DFT results

compound, space group, functional, remark, energy of mixing from NaLa2TaO6 and NaLa2TaS6 in the R3 structure [meV/atom]
NaLa2TaS2O4, P1, r²SCAN, doubtful: the cell and its end members may not have kept one structure, -26.41
TaLa2NaS4O2, "P1, triclinic", r²SCAN, doubtful: the cell and its end members may not have kept one structure, -57.70